formula & space group & theory & hole mass (harmonic mean over directions) [m_e] & shear modulus (Hill average) [GPa] & Young's modulus (Hill average) [GPa] & elastic constant C11 [GPa] & elastic constant C12 [GPa] \\
\hline
Ag2WO4 & Fd-3m & DFT-PBEsol & 2.215 & 6.61 & 19.35 & 91.46 & 84.55 \\